First-principles data

crystal, case, functional, remark, initial-state Ga 1s binding-energy shift (relative to its element's mean in the defect-free film) [eV], initial-state Ga 1s binding-energy shift (relative to the same atom without the defect) [eV]
amorphous InGaZnO4 of low density (5.53 g/cm³), "Ga atom (bonded to 4 O; 3.88 Å from the defect) at an O vacancy holding one H (charge +1; as H on metal; the missing O was bonded to 2 In and 1 Ga; nearest metals Ga at 2.0 Å, In at 2.1 Å, In at 2.7 Å, Ga at 3.0 Å and Zn at 3.3 Å)", r²SCAN, "not checked against measurements; a learned potential made the glass; without the cell's charged background, about 0.2 eV higher per unit of positive charge; with the core hole its sign may differ", -0.34, 0.01